DFT results

Within r2SCAN shifted to the HSE06 gap, EuMgSi2O6 (C2/c) is found to have an index of refraction at 589 nm for light polarized 37° from the c-axis of 1.71, a refractive index n_b at 589 nm of 1.72 and a refractive index at 589 nm in a direction 51° from the a axis of 1.73.